- [TeO(C2O4)(OH)3]− in water, distorted octahedral, singlet, ligand bound by 2 carboxyl O; ligand, in any protonation state: oxalate: ωB97M-V/SMD//B3LYP-D4 with no outer waters Te partial atomic charge (IAO) 2.78 e, intrinsic atomic orbital charge on the oxalate ligand -1.29 e, q_IAO(O_oxo) -1.10 e, mean IAO charge of the hydroxo ligands -0.47 e, most positive IAO partial charge among the hydrogen atoms 0.420 e